1. bare TiN(111), ending in Ti, O atom (bonded to 3 Ti of the surface; one of 4 alike) of reacted RuO4 (split into Ru (on Ti) and 4 × O (on Ti)), coverage 1.08 per nm²: r²SCAN ΔSCF on r²SCAN+rVV10 geometries (remark: not checked against measurements; other products may be lower) O 1s binding energy shift relative to O bonded to Ru in gas-phase RuO$_4$ (work function of the adsorbate-free surface added) -4.39 eV, O 1s BE shift, initial-state part (adsorbate-free surface WF added, reference: O bonded to Ru in gas-phase RuO$_4$) -1.75 eV, electronic relaxation part of the work-function-corrected oxygen 1s XPS shift vs. O attached to Ru in RuO$_4$ vapour (Φ of the adsorbate-free surface added) -2.64 eV
2. tetragonal SrTiO$_3$, manganese dopant on a titanium site, charge 0, spin 3/2, about C1 symmetry, nucleus: O with 1 Mn at 1.88 Å, 1 Ti at 2.04 Å and 3 Sr at 2.65 to 2.78 Å, 1.88 Å from the atom with the most spin: r²SCAN on HSE06 geometries (remark: some of the distortion may be the host's own; its structure isn't quite that of the measured centre) ¹⁷O quadrupole coupling constant -4.65 MHz, Voronoi spin population of the atom 0.042 electrons
3. isolated Mg adatom on monolayer-H-covered diamond(111), one H bonded to each top C atom: r²SCAN+rVV10 shortest adatom–H bond length at the saddle point of the hop with the lowest activation energy 3.20 Å, height h at the TS of the most favorable hop, above the top atom of the clean surface 2.99 Å, Bader charge at the saddle point for the most favorable hop 0.04 e, abs(m$_s$) of the adatom from Hirshfeld partitioning, saddle point of the lowest-barrier hop 0.00 μB
4. reaction Ir(CO)2* → Ir(CO)* + CO* on Si-terminated IrSi(011) (axes b < a < c) precovered with 15.3 Si per nm², A = 1.57 nm²: rev-vdW-DF2 (remark: this method missed its lab check on clean surfaces' barriers; the surface itself rearranges; the layer rearranges into a lower form than its reference; an adsorbed state may be short-lived; the barrier may be too high, as the path starts above the reactants' lowest state; the layer is metastable) E$_a$ from the adsorbed reactant 0.93 eV, E$_a$ of the reverse step, with the products adsorbed apart as the reference 0.72 eV
5. hydroxylated monoclinic ZrO2(-111), with 4.5 bridging OH per nm², surface Zr atom (bonded to 6 O and H; 1.6 Å below the adsorbate-free surface's top heavy atom) beside intact adsorbed SiHMe3, coverage 0.75 per nm²: PBEsol ΔSCF on r²SCAN+rVV10 geometries (remark: its lab check passed, but had no case like this; its calibration, in a metal, may not carry over; less sure for a transition metal in a compound) Zr 3d5/2 binding energy (referenced to the vacuum level of the adsorbate-free surface, calibrated to one measured line) 185.53 eV
6. hydrogenated amorphous silicon carbide (SiC:H) with 42% H (modelled as Si40C44H60), one NO molecule, at one cell's bottleneck, centred 1.84 Å from the nearest atom of the undisturbed glass, closest contact N to H 1.84 Å, at the transition state: r²SCAN+rVV10 (remark: the glass is a bond-switching model; the search can miss sites where the gas takes an electron or reacts; for the intact gas, which may also react with the glass) harmonic wavenumber ν̃ of the highest-frequency guest mode in a rigid glass matrix 1800 cm⁻¹, rigid-host harmonic frequency ω of guest mode 2 (in descending order of frequency) 390 cm⁻¹, ω$_{harm}$ of the guest (3rd highest mode, fixed host) 290 cm⁻¹, harmonic vibrational frequency of the guest's 4th highest mode with the glass atoms frozen 180 cm⁻¹, harmonic vibrational frequency of the guest's 5th highest mode with the glass atoms frozen 170 cm⁻¹
7. gas-phase ligand-exchange reaction MoH(O)$_2$I + SiH$_4$ → MoH$_2$(O)$_2$ + SiH$_3$I: CCSD(T)//ωB97X-D3(BJ) (remark: not checked against measurements; the saddle lies below the separated products; its basis overbinds saddles with such heavy atoms, so the barrier is probably too low) enthalpy barrier at 298 K with respect to the free reactants on the singlet potential energy surface 80.9 kJ/mol
8. ordered Hf$_{0.5}$Zr$_{0.5}$O$_2$ (Pc), strontium–nitrogen complex ($\mathrm{Sr_{Hf}}$–$\mathrm{N_{O}}$), polar orthorhombic phase, Hf and Zr in alternate (001) planes, charge 0, spin 1/2, on the O site with 2 Hf and 1 Zr at a mean 2.11 Å, about C1 symmetry, nucleus: N with 1 O at 1.38 Å, 1 Hf at 2.17 Å, 1 Zr at 2.19 Å and 1 Sr at 2.70 Å, part of the defect and with the most spin: r²SCAN on HSE06 geometries (remark: in a test radical the isotropic part was over 25% off the all-electron value) ¹⁴N isotropic hyperfine coupling constant 51.1 MHz, axial part b of the ¹⁴N hyperfine interaction (A∥ = a$_{iso}$ + 2b) 39.4 MHz